DFT results

Crystal & Symmetry & Functional & Cohesive energy by AFQMC [eV per atom] & Share of the cohesive energy that comes from correlation [%] & measured \\
\hline
stannite-type CuZn2GaSe4 & - & AFQMC on cohesion (with the RPA's size correction) & 3.227 & 43 & - \\
rhombohedral ScAl2CON & R3m, no. 160 & AFQMC on cohesion (with the RPA's size correction) & 6.20 & 32 & - \\
Ba2SrTeO6 & R-3 & AFQMC on cohesion (with the RPA's size correction) & 5.03 & 43.4 & - \\
chalcopyrite BeSnAs2 & - & AFQMC on cohesion (with the RPA's size correction) & 3.48 & 47.4 & - \\
tetragonal Ga2SiSe & I-42d, no. 122 & AFQMC on cohesion (with the RPA's size correction) & 3.612 & 42 & - \\
LiTl2GaF6 & Fm-3m & AFQMC on cohesion (with the RPA's size correction) & 4.018 & 34 & - \\
tetragonal CuHg2BS4 & I-4, no. 82 & AFQMC on cohesion (with the RPA's size correction) & 3.17 & 50 & - \\
BaCa2P2 & P-3m1 & AFQMC on cohesion (with the RPA's size correction) & 3.779 & 37 & - \\
cubic Si(CN2)2 & Pn-3m, no. 224 & AFQMC on cohesion (with the RPA's size correction) & 5.70 & 39 & - \\
Ruddlesden-Popper Ba2ZrS4 & - & AFQMC on cohesion (with the RPA's size correction) & 5.31 & 31 & - \\
rocksalt-derived Mg2NbN3 & C2/m, no. 12 & AFQMC on cohesion (with the RPA's size correction) & 5.33 & 48 & - \\
rhombohedral InGaAsP & R3m, no. 160 & AFQMC on cohesion (with the RPA's size correction) & 3.40 & 48 & - \\
tetragonal Li2ZnGeS4 & I-42m, no. 121 & AFQMC on cohesion (with the RPA's size correction) & 3.65 & 36 & - \\
tetragonal Cd3BeS4 (cadmium beryllium sulfide) & I-42m, no. 121 & AFQMC on cohesion (with the RPA's size correction) & 3.272 & 36 & - \\
stannite Cu2ZnSiS4 & - & AFQMC on cohesion (with the RPA's size correction) & 3.91 & 45 & - \\
cubic MgSc2O4 (magnesium scandium oxide) & Fd-3m, no. 227 & AFQMC on cohesion (with the RPA's size correction) & 6.542 & 30 & - \\
rhombohedral BaAl2As2O7 & R32, no. 155 & AFQMC on cohesion (with the RPA's size correction) & 5.44 & 36.3 & - \\
rhombohedral Sr3(AsO4)2 & R-3m, no. 166 & AFQMC on cohesion (with the RPA's size correction) & 5.127 & 41 & - \\
hexagonal MgMoN2 (magnesium molybdenum nitride) & P6_3/mmc, no. 194 & AFQMC on cohesion (with the RPA's size correction) & 5.53 & 65.6 & - \\
NbBO4 & I41/amd & AFQMC on cohesion (with the RPA's size correction) & 6.82 & 37 & - \\
cubic Cs3AsS4 & I-43m, no. 217 & AFQMC on cohesion (with the RPA's size correction) & 3.21 & 44 & - \\
orthorhombic MgSiN2 & Pna21 & AFQMC on cohesion (with the RPA's size correction) & 5.39 & 37 & - \\
rhombohedral SrSiF6 & R-3m, no. 166 & AFQMC on cohesion (with the RPA's size correction) & 5.25 & 25.5 & - \\
B6O & R-3m & AFQMC on cohesion (with the RPA's size correction) & 6.28 & 26 & - \\
rhombohedral BaSrNBr & R-3m, no. 166 & AFQMC on cohesion (with the RPA's size correction) & 3.92 & 44 & - \\
diamond-cubic Ge & Fd-3m & AFQMC on cohesion (with the RPA's size correction) & 4.023 & 46 & cohesive energy 3.88 eV per atom (sublimation energy) \\
chalcopyrite CuGaS2 & I-42d, no. 122 & AFQMC on cohesion (with the RPA's size correction) & 3.92 & 44 & - \\
AlN (aluminum nitride) & - & AFQMC on cohesion (with the RPA's size correction) & 5.84 & 33.9 & cohesive energy 5.76 eV per atom (heats of formation) \\
MgB4 & Pnma & AFQMC on cohesion (with the RPA's size correction) & 5.25 & 28 & - \\
α-CdSO4 & - & AFQMC on cohesion (with the RPA's size correction) & 4.049 & 47 & - \\
rhombohedral CdGaPS & R3m, no. 160 & AFQMC on cohesion (with the RPA's size correction) & 3.281 & 44 & - \\
chalcopyrite CuAlSe2 & I-42d, no. 122 & AFQMC on cohesion (with the RPA's size correction) & 3.928 & 41 & - \\